Formula  Case  Theory  z(102.74 fs) − z(0) for TiH [Å]  z(131.24 fs) − z(0) for TiH [Å]
initially adsorbate-free TiN(100) slab with H added at an areal density of 5.6 nm⁻²  recoil ejection of TiH from the surface, single-trajectory MD, 8.847 eV recoil of the whole TiH group along the outward surface normal, 4 Ti-N and 1 Ti-H bonds to the surface, Ti 2.19 Å below the highest atom, 0.71 nm² cell, 0 K  r2SCAN molecular dynamics  3.51  4.02